Cd-doped InAlP₂ (P-4m2, 6.25% of Al sites substituted, 6.8×10²⁰ cm⁻³), ordered alloy supercell, periodic charge-neutral doping, pristine r2SCAN lattice constants, SOC not included / HSE06 on r2SCAN geometries (remark: not checked against measurements) / separation above the conduction band edge of the valley at 0.21 of the way from Γ to Z, undoped host 0.135 eV / doping-induced change in the energy of the conduction valley at 0.21 of the way along Γ→Z relative to the CBM -0.016 eV / energy of the R conduction valley above the CBM, undoped host 0.323 eV / doping-induced change in the separation of the R conduction valley from the CB minimum -0.030 eV